At the r2SCAN ΔSCF on r2SCAN+rVV10 geometries level, a Si atom (bonded to 2 Cl, and to 2 Si and 2 Ti of the surface) of intact adsorbed SiCl2 on clean C54-TiSi₂(001) (coverage 0.64 per nm²) (remark: not checked against measurements; the thin slab distorts; the surface is metastable, as it has a lower form; at best metastable, as a reacted form is lower) shows a Si 2p3/2 BE shift from Si with 2 bonded Cl neighbors in SiCl₂ vapor (WF of the adsorbate-free surface added) of -4.98 eV, a silicon 2p3/2 chemical shift (initial-state part, relative to silicon bonded to 2 Cl in SiCl₂ vapour, after adding the work function of the surface without adsorbates) of -1.06 eV and a final-state (FS) term of the Si 2p3/2 CLS (ref. Si bound to 2 Cl in SiCl₂ gas, adsorbate-free surface WF added) of -3.92 eV.
At the DD-PBE0 on HSE06 geometries level, Al on Hf's site next to W on Hf's site in monoclinic HfO2 (P21/c) (charge -2, spin 3/2, about C1 symmetry, nucleus: Hf with 7 O at 1.99 to 2.29 Å, 3.83 Å from the atom with the most spin) shows a local spin population from Voronoi analysis of 0.028 electrons.
According to rev-vdW-DF2, decomposition of surface-bound CO to atomic C and O on the aluminum-terminated (100) facet of NiAl (remark: this method missed its lab check) has an energy barrier for the surface reaction from the adsorbed initial state of 0.45 eV and an apparent activation barrier, referenced to the gas-phase reactant of -1.38 eV.
At the r²SCAN level, a Zn atom (with a share of the trapped electrons; neighbours O at 2.01, 2.04 and 2.04 Å; nearest metal Zn at 2.45 Å; 1.74 Å from the defect) at an O vacancy holding one H (charge -1; as H on metal; the missing O was bonded to 4 Zn; nearest metals Zn at 1.7 Å, Zn at 1.7 Å, Zn at 1.9 Å, Zn at 2.3 Å and Zn at 3.2 Å) in amorphous In-Zn mixed oxide with a molar In-to-Zn ratio of 1:2 (remark: such values missed their lab check; a learned potential made the glass; it may ionize in a larger cell; metals trap two of the electrons, and in HSE06 such forms are almost never as stable as charge +1) shows a nuclear quadrupole coupling constant C_Q of ⁶⁷Zn of -11.8 MHz and an asymmetry parameter η of the electric field gradient tensor of 0.39.
According to HSE, a complex of vanadium on the Si site and F on the C site in 4H-SiC (in its lowest form at each charge) (remark: not checked against measurements) has a defect relaxation volume for q = 0 of 9.2 Å³, a slope of the defect formation energy versus biaxial strain in the (001) plane (tensile positive) for charge state 0 of -66 meV/%, a lowest slope of formation energy vs. tensile strain among defect orientations, uniaxial stress along [100], charge 0 of -70 meV/% and a strain derivative of the defect formation energy for uniaxial stress along [100] (tensile strain positive), charge state 0, maximum over defect orientations of 63 meV/%.
At the B3LYP-D4/C-PCM level, transition state 2 for oxidative attack of aqueous H₂O₂ on the Ge-Si bond of the SiGe model cluster GeH₂(SiH₃)-SiH₃ (4 further explicit waters, etchant at 1 mol/L, multistep oxidation; at this point: Ge-O forms, Ge-Si breaks, O-O breaks and H transfer) shows a Ge–Si distance to the leaving group of 2.555 angstrom, a magnitude of the imaginary frequency ν‡ of 182 cm^-1, a forming Ge–O bond distance of 2.727 angstrom and a ∠(forming bond, bond to LG) of 39 °.
At the harmonic transition-state theory on r2SCAN+rVV10//rev-vdW-DF2 level, the reaction chd* → cyclo[CH2CHCHCHCHCH]* + H* on Rh(111) precovered with 6.0 Cl per nm² (1.01 nm² cell, chd: 1,3-cyclohexadiene) (remark: the same calculation in rev-vdW-DF2 missed its lab check on clean surfaces' barriers; the layer rearranges into a higher form than its reference, and a lower one may exist; the slab's lower magnetic state isn't used; may be too fast, as any rise to the separated fragments isn't counted) shows a log₁₀ of the forward rate constant kf (s⁻¹) at 200 °C of 12.5, a log₁₀ of the forward rate constant kf (s⁻¹) at 300 °C of 12.5 and a log₁₀ of the forward rate constant kf (s⁻¹) at 400 °C of 12.6.
At the ωB97M-V//ωB97X-D3(BJ) level, Al(CH₃)₂F + HF → Al(CH₃)F₂ + CH₄ (gas-phase protonolysis) shows an Eckart tunnelling factor κ at 100 °C for the highest TS of 1, an Eckart tunnelling factor κ at 200 °C for the highest TS of 1, an Eckart tunnelling factor κ at 300 °C for the highest TS of 1 and an Eckart tunnelling factor κ at 400 °C for the highest TS of 1.
At the ωB97M-V/SMD//B3LYP-D4 level, transition state 1 of the GaCl₂(H₂O)-OGa(OH)₂(H₂O) + HF₂⁻ reaction in water (Ga–O scission, cluster model of Ga₂O₃) (3 further explicit waters, etchant at 1 mol/L, a path on which the metal first binds the new group; at this point: Ga-F forms) shows a Wiberg bond order between the central Ga and the leaving O of 0.53, a net atomic charge of the gallium centre from intrinsic atomic orbitals of 1.05 e, an IAO atomic charge on the departing O atom of -0.83 e and a Wiberg bond index of the forming Ga–F bond of 0.15.
According to r²SCAN, an O atom (bonded to 2 Ga and 1 Zn; 3.46 Å from the defect) at interstitial H (charge +1; as a hydroxyl; nearest metals Zn at 2.5 Å, Zn at 2.5 Å, In at 2.6 Å, In at 2.7 Å and In at 2.8 Å) in amorphous indium gallium zinc oxide with an atomic ratio of In:Ga:Zn = 1:3:2 (remark: such values missed their lab check; a learned potential made the glass) has a ¹⁷O C_Q of 6.15 MHz and an asymmetry parameter η of the electric field gradient tensor of 0.44.
According to HSE, an As vacancy–H complex in the interface region of Al₂O₃ on the Ga-terminated (001) surface of GaAs (1.7 Å into the GaAs from interface 1, the upper cation-terminated (001) face of GaAs against Al2O3) (remark: one site in one model) has a net spin magnetic moment in charge state -1 of 1 Bohr magnetons, a shortest interatomic distance from the H atom to a bonded neighbour, Ga, charge state -1 of 1.551 angstrom, a q_IAO(H), charge state -1 of -0.13 e and a Hirshfeld spin moment of the Ga atom carrying the most spin, charge state -1 of 0.19 Bohr magnetons.
At the GGA-PBEsol level, the band of the bend of OH bonded to Si (the highest in wavenumber of 3 such; one mode per cell) at the reacting site before the step O-H* + Si(nPr)(OMe)3 → O-Si(OMe)3* + C3H8 on amorphous SiO₂ with 4.1 OH/nm² (1.5 nm² cell) (remark: not checked against measurements; one small patch, and a learned potential made the glass; rough, from few k-points) shows a per-cell infrared absorption intensity summed over x and y in the surface plane of 200 km/mol.
According to HSE, a P–F defect pair (P_{Si}–F_{O}) in zircon-type ZrSiO₄ (charge -1, spin 1/2, about C1 symmetry, nucleus: P with 3 O at 1.62 to 1.65 Å, part of the defect, 3.06 Å from the atom with the most spin) (remark: this charge is never the stable one; the isotropic part lacks core polarization) has a ³¹P principal hyperfine coupling constant (smallest in magnitude) of 245 MHz, a median-magnitude eigenvalue of A(³¹P) of 262 MHz and a ³¹P principal hyperfine coupling constant (largest in magnitude) of 287 MHz.
At the r2SCAN on r2SCAN+rVV10 geometries level, a surface Cu atom (bonded to H and 8 Cu, and to Si of the adsorbate; 0.1 Å above the adsorbate-free surface's top heavy atom) beside reacted SiHCl3 (split into Cl2HSi (on Cu) and Cl (on Cu)) on adsorbate-free Cu (100) facet (coverage 0.99 per nm²) (remark: other products may be lower) shows a Q_Bader of Cu (ground state) of 0.06 e and an atoms-in-molecules (AIM) charge on Cu with the core vacancy present and its charge counted of 0.55 e.
At the RPBE on rescaled rev-vdW-DF2 geometries level, F diffusion toward the bulk at the Si-terminated TaSi₂(101̄2) surface (the most weakly bound atom of an adsorbed layer of 9.8 F atoms/nm² (10 per cell), with the others left on the surface, from its most stable site up to 2.15 Å deep to that 2.15 to 4.3 Å deep) (remark: not checked against measurements; the layer reconstructs the surface, and other reconstructions may be lower; metastable, as a structure with a displaced host atom lies over 1 eV lower; the saddle leads to a state with a displaced host atom; not the effective barrier, as the route passes a lower minimum that would trap the atom) shows a saddle-point energy relative to the initial site, ZPE not included of 0.90 eV.
According to rev-vdW-DF2, Sc(CH3NCH2) adsorbed on Sc/Si-terminated ScSi(010) (axes c < a < b) (remark: this method missed its lab check) has a reaction energy to form it from solid scandium and gaseous CH₄, NH₃ and H₂ of 1.16 eV.